First-principles data

We ran GGA-PBEsol on gadolinium cuprate (Gd2CuO4) [I4/mmm] (pressure: 4 GPa) and found that its computed VBM–CBM gap is 0.0 eV. In the lab, Gd2CuO4 (I4/mmm) at ambient pressure shows an optical gap of 1.36 eV. We ran HSE03 on Nb2Mo3 [R-3m] and found that its computed VBM–CBM gap is 0.0 eV. When Co2FeSi [Fm-3m] (-1.5% uniaxial strain along [111]) is calculated with r²SCAN, the computed VBM–CBM gap is 0.0 eV. When Ag2SiSe2S [Cmc2_1] is calculated with HSE, the computed VBM–CBM gap is 1.8 eV. We ran r²SCAN0 on PbGeS2O8 [R-3m] (on the lattice of BaGeS2O8) and found that its computed VBM–CBM gap is 5.2 eV. We ran AM05 on Sc9Al3SO2 [P-3m1] and found that its computed VBM–CBM gap is 0.0 eV. When KLaO2 [P6_3/mmc] (pressure: 10 GPa) is calculated with HSE, the computed VBM–CBM gap is 5.2 eV. We ran DD-PBE0 on ScInGaAlSe6 [R3] and found that its computed VBM–CBM gap is 1.6 eV. When Mg2ZrPbO6 [R3] (ε_biax = +3% in the (0001) plane) is calculated with SCAN, the computed VBM–CBM gap is 2.3 eV. When BaAg2 [Cmmm] is calculated with HSE, the computed VBM–CBM gap is 0.0 eV. We ran SCAN+rVV10 on tetragonal diplatinum silicide (ε_biax = +2.4% in the (100) plane) and found that its computed VBM–CBM gap is 0.0 eV. When IrCuAl2 [Cmme] is calculated with HSEsol, the computed VBM–CBM gap is 0.0 eV. When CoPt2Ni8 [C2/m] (ε_biax = +0.5% in the (010) plane) is calculated with HISS, the computed VBM–CBM gap is 0.0 eV. We ran ωB97X on Pb3HgTe4 [P1] (46% unlike-species pairs, P1 ordering) and found that its computed VBM–CBM gap is 3.9 eV. When Mo2Ge3 [C2/m] is calculated with GGA-PBEsol, the computed VBM–CBM gap is 0.0 eV. We ran HSE on wolframite nickel tungstate (ε_biax = +1% in the (010) plane) and found that its computed VBM–CBM gap is 3.4 eV. In the lab, unstrained NiWO4 (wolframite, P2/c) shows a band gap of 2.97 eV. We ran SCAN+rVV10 on Mo4Co3Ir [Pmm2] (pressure: 6 GPa) and found that its computed VBM–CBM gap is 0.0 eV. When MgLaIrGe2 [I-4m2] (+3.6% strain along [001], no Poisson relaxation) is calculated with HSEsol, the computed VBM–CBM gap is 0.0 eV. We ran HSE on Sr2Al3GaSe8 [Pm] (at the lattice parameters of Ba2Al3GaSe8) and found that its computed VBM–CBM gap is 3.6 eV. When C14H26NiO6 [P-1] is calculated with PBEsol+DMFT, the computed VBM–CBM gap is 2.9 eV. When Sb2Se2Te [R-3m] (pressure: 1 GPa) is calculated with PBEsol+D3(BJ), the computed VBM–CBM gap is 0.0 eV. When Ga2TeS [P4/mmm] is calculated with r²SCAN, the computed VBM–CBM gap is 0.0 eV. We ran HSE on CsNa2Bi [R3m] and found that its computed VBM–CBM gap is 0.3 eV. We ran WC on Nb6GaSn [Pm-3] (at the lattice parameters of Nb6GaGe) and found that its computed VBM–CBM gap is 0.0 eV.